Simulation summary

HSE06 hybrid DFT run on C14 Laves phase Cr2Ti(10-10), 4.2 Å slab finished: computed band gap E_g = 0.00 eV
HSE06 hybrid DFT run on RbBi2Br7 (P-1) finished: computed band gap E_g = 3.73 eV
HSE06 hybrid DFT run on rhombohedral MgCN2(10-10) (R-3m, rhombohedral), 5.6 Å slab (remark: doubtful: the cells may differ in a second way, such as a distortion that only some of them made, so their differences needn't come from the stated change) finished: computed band gap E_g = 2.39 eV
DFT (PBEsol) run on Hg3ZnSe2Te2 (R3m), (11-20) surface, 11.0 Å film finished: computed band gap E_g = 0.55 eV